GaAs in F-43m, Mg on Ga's site at the Ga core of the 30° Shockley partial, Burgers vector 1/6⟨112⟩, line along ⟨110⟩, glide plane (111), core structure: glide set, with its core atoms paired along the line, one defect per 16.0 Å of line by HSE06 on r2SCAN geometries (remark: the same calculation in r2SCAN missed its lab check in Si; includes the potential of a charged line, which depends on the cell) → segregation energy to the dislocation with EF at VBM + 0.42 eV, sign chosen so that positive means attraction 0.72 eV, segregation energy to the dislocation with EF at VBM + 1.27 eV, sign chosen so that positive means attraction 0.22 eV
wurtzite-phase AlN in which phosphorus occupies 8.33% of the anion positions, relaxed lattice, Al48P4N44 simulation cell, single ferroelectric domain by HSE06 (remark: the same calculation in r2SCAN+rVV10 missed its lab check) → d33 5.4 pm/V, d31 -2.1 pm/V, d15 -2.6 pm/V, effective d33,f of a film clamped by its substrate, along c 4.30 pm/V
isolated Mo⁰–Re⁰ atom pair, lowest-energy state found, with respect to the isolated atoms by scalar-relativistic CCSD(T) (remark: not checked against measurements) → interaction potential at an internuclear distance of 0.9 Å 371.9 eV, interaction potential at an internuclear distance of 1 Å 220.3 eV
bare (111)-oriented copper surface, Si atom (in C3H7Cl2Si; bonded to C and 2 Cl, and to 2 Cu of the surface) of reacted Si(nPr)Cl3 (split into C3H7Cl2Si (on Cu) and Cl (on Cu)), adsorbed at a surface density of 1.14 × 10¹⁴ per cm² by RPBE ΔSCF on r2SCAN+rVV10 geometries (remark: its lab check passed, but had no case like this; other products may be lower) → Si 2p3/2 binding energy (referenced to the Fermi level, calibrated to one measured line) 100.87 eV